r2SCAN gives Hf2Rh3RuZr2 [Amm2, no. 38] (m/n superlattice, m = 1, n = 1) an average distance from Hf to its 5 nearest neighbors of 2.749 Å.